First-principles data

Task: estimate the transition-state theory on r2SCAN+rVV10 result for an isolated Ga adatom on the clean (010) surface of NiSi (space group Pnma, shortest axis b) (remark: this method missed its lab check on barriers; probably depends on the cell's size; the thin slab distorts; the surface is metastable, as it has a lower form).
Answer: single-path hopping rate in the most favourable direction at 25 °C 1600 s⁻¹, single-path hopping rate in the most favourable direction at 100 °C 110000 s⁻¹, single-path hopping rate in the most favourable direction at 250 °C 1.5e+07 s⁻¹ and single-path hopping rate in the most favourable direction at 400 °C 2.2e+08 s⁻¹

Q: What does transition-state theory on HSE06-D3(BJ)//r2SCAN+rVV10 with a ωB97M-V cluster correction give for the etch step (*O)3Si(NH2) + HCl(g) → (*O)3SiCl + NH3(g) (HCl replacing NH2) on α-cristobalite SiO2(101) with 4.9 single silanols per nm² (1.63 nm² cell) (remark: r2SCAN+rVV10 missed its lab check on barriers; a higher saddle may lie on the way; the saddle covers only a later part of the step)?
A: The log10(r/s⁻¹) for barrier crossing per vacant site from the gas at 1 Torr and 25 °C is 1.3, the log10(r/s⁻¹) for barrier crossing per vacant site from the gas at 1 Torr and 250 °C is 1.9, the log10(r/s⁻¹) for barrier crossing per vacant site from the gas at 1 Torr and 600 °C is 2.2, the log10 of the forward rate constant (s⁻¹) at 25 °C, starting from the adsorbed reactant is 1.7, the log10 of the forward rate constant (s⁻¹) at 250 °C, starting from the adsorbed reactant is 6.7 and the log10 of the forward rate constant (s⁻¹) at 600 °C, starting from the adsorbed reactant is 9.5.